Calculated properties

formula & space group & functional & unscreened Drude plasma energy [eV] & smallest principal Drude plasma energy ħω_p [eV] & lowest plasmon energy [eV] & solar-weighted absorptance of an optically thick sample [%] & luminous transmittance of a 10 nm thick film [%] & spectral width of the hyperbolic regime [eV] \\
\hline
La$_{3}$NiSn$_{3}$Ge$_{2}$ & P$\bar{6}$2m & r2SCAN meta-GGA & 2.97 & 2.03 & 13.49 & 42 & 22 & 0.00 \\